Calculated properties

Ca2Li4MgN6Si2 (space group C2/m), N monovacancy, site 8j at 0.18 0.14 0.25 | r2SCAN with HSE06 band edges (remark: further charges may be stable) | number of unpaired spins in charge state +3 0.00 | number of unpaired spins in charge state +2 1 | number of unpaired spins in charge state +1 0.00 | number of unpaired spins in charge state 0 1 | number of unpaired spins in charge state -1 0.00 | number of unpaired spins in charge state -3 0.00
Mo2O9Zn3 (space group P21/m), Cl replacing O, site 2e at 0.58 0.25 0.16 | HSE (remark: further charges may be stable) | ε(1+/0) − Ev 3.01 eV | Ec − ε(1+/0) 1.49 eV
BiCu2O4(211) (space group I41/a), terminated by O over Cu, from the bulk band edges | r²SCAN | ionization energy 5.7 eV
BeCuGaSe3 (space group Cm), Mg replacing Ga | r2SCAN with HSE06 band edges | ε(0/1-) − Ev 0.12 eV | Ec − ε(0/1-) 1.67 eV